Calculated properties

When a Ga atom (bonded to 5 O at 1.85 to 2.22 Å) in a-InGaZnO₄ (cooling rate 3 K/ps) (quenched, defect-free, sample ID 3) is calculated with HSE06 on r2SCAN geometries (remark: such values missed their lab check; a learned potential made the glass), the nuclear quadrupole coupling constant C_Q of ⁷¹Ga is -15.3 MHz.